First-principles data

| Compound | Case | Method | Ni–P interatomic distance (central atom to ligand) [Å] | Smallest angle subtended at nickel by two bonded phosphorus atoms [degrees] | Maximum bond angle θ(P-Ni-P) [degrees] |
|---|---|---|---|---|---|
| gaseous Ni(PF3)4 | name: tetrakis(trifluorophosphine)nickel | ωB97X-D3(BJ) | 2.088 | 109 | 110 |